Calculated properties

With DFT (r2SCAN), we obtain for a Ta-for-Zr substitution complexed with a Cl-for-O substitution in monoclinic zirconium dioxide (net charge -2, at the O lattice position having 3 Zr atoms 2.05 to 2.16 Å away) (remark: such values missed their lab check) an initial-state O 1s BE shift vs. pristine bulk (one atom at 2.1 Å from the defect center, lower-valued of 2 distinct environments there) of -0.40 eV, an initial-state O 1s core-level shift (CLS, binding-energy scale) from pristine bulk for one atom in the shell 2.1 Å from the defect center, higher in value of the shell's 2 site classes of -0.16 eV, an initial-state O 1s core-level binding energy shift relative to the pristine crystal for an atom 2.4 Å from the defect center of -0.06 eV, an initial-state O 1s core-level binding energy shift relative to the pristine crystal for an atom 2.6 Å from the defect center of -0.77 eV, an initial-state O 1s core-level binding energy shift relative to the pristine crystal for an atom 2.8 Å from the defect center of -0.24 eV and an initial-state O 1s core-level binding energy shift relative to the pristine crystal for an atom 3.3 Å from the defect center of -0.20 eV.

With DFT (r2SCAN), we obtain for a Sn-for-Hf substitution complexed with a La-for-Hf substitution in monoclinic hafnia (charge state -1) (remark: such values missed their lab check) an initial-state O 1s BE shift vs. pristine bulk (one atom at 3.2 Å from the defect center, lower-valued of 2 distinct environments there) of -0.59 eV, an initial-state O 1s core-level shift (CLS, binding-energy scale) from pristine bulk for one atom in the shell 3.2 Å from the defect center, higher in value of the shell's 2 site classes of -0.52 eV, an initial-state O 1s core-level binding energy shift relative to the pristine crystal for an atom 3.3 Å from the defect center of -0.87 eV, an initial-state O 1s core-level binding energy shift relative to the pristine crystal for an atom 3.5 Å from the defect center of 0.15 eV, an initial-state O 1s core-level binding energy shift relative to the pristine crystal for an atom 3.9 Å from the defect center of 0.18 eV and an initial-state O 1s core-level binding energy shift relative to the pristine crystal for an atom 4.0 Å from the defect center of -0.42 eV.

With DFT (r2SCAN), we obtain for a Sr-for-Hf substitution complexed with a Si-for-Hf substitution in HZO in Pc, #7 (-2 charge state, polar o-phase, Hf and Zr ordered on alternate (001) planes) (remark: such values missed their lab check) an initial-state O 1s core-level binding energy shift relative to the pristine crystal for an atom 1.3 Å from the defect center of -0.22 eV, an initial-state O 1s core-level binding energy shift relative to the pristine crystal for an atom 1.8 Å from the defect center of 0.35 eV, an initial-state O 1s core-level binding energy shift relative to the pristine crystal for an atom 2.2 Å from the defect center of 0.18 eV, an initial-state O 1s core-level binding energy shift relative to the pristine crystal for an atom 2.6 Å from the defect center of -0.61 eV, an initial-state O 1s BE shift vs. pristine bulk (one atom at 2.8 Å from the defect center, lower-valued of 2 distinct environments there) of -0.64 eV and an initial-state O 1s core-level shift (CLS, binding-energy scale) from pristine bulk for one atom in the shell 2.8 Å from the defect center, higher in value of the shell's 2 site classes of -0.42 eV.